Calculated properties

crystal & functional & remark & ΔE$_{hop}$, easy direction [eV] & second-lowest directional hopping barrier for surface diffusion [eV] & adatom–substrate atom exchange barrier [eV] \\
\hline
adsorbed Pt monomer on compressively strained Cu(110) (1.5%, biaxial) & r2SCAN+rVV10 & not checked against measurements & 0.502 & 2.127 & 0.246 \\